Task: estimate the HSE result for La on Si's site near the interface of nitrided SiO2 on the polar faces of 4H-SiC (2.9 Å into the 4H-SiC from interface 1, the Si face, (0001), of 4H-SiC against nitrided SiO2) (remark: one site in one model).
Answer: ε(+2/0) − E_VBM, 4H-SiC 0.46 eV and ε(0/-1) − E_VBM, 4H-SiC 1.03 eV